Simulation summary

[DFT-r2SCAN] BaIr6Al12 in R-3m: average interband ε₂ between 800 and 2500 nm = 27
[DFT-r2SCAN] ScCr₂B₆ in P6/mmm: average interband ε₂ between 800 and 2500 nm = 32
[DFT-r2SCAN] Mg4Pd5Au4 in I4/m: average interband ε₂ between 800 and 2500 nm = 33
[DFT-r2SCAN] ScZrRuZn in P4mm: average interband ε₂ between 800 and 2500 nm = 20
[DFT-r2SCAN] YNbC₂ in Pnma: average interband ε₂ between 800 and 2500 nm = 20
[DFT-r2SCAN] V3Cr2Al in P4/mmm: average interband ε₂ between 800 and 2500 nm = 32
[DFT-r2SCAN] YMgIn in P63/mmc: average interband ε₂ between 800 and 2500 nm = 24
[DFT-r2SCAN] ZrNbNiP in P21/m: average interband ε₂ between 800 and 2500 nm = 28
[DFT-r2SCAN] TaNi₆Cu in P6̄m2: average interband ε₂ between 800 and 2500 nm = 58
[DFT-r2SCAN] Ti4Ga5Sn in P4/m: average interband ε₂ between 800 and 2500 nm = 36
[DFT-r2SCAN] Rh5Ga4Ge in P4/mmm: average interband ε₂ between 800 and 2500 nm = 29
[DFT-r2SCAN] Zr2CoIr3Si4 in P-4m2: average interband ε₂ between 800 and 2500 nm = 29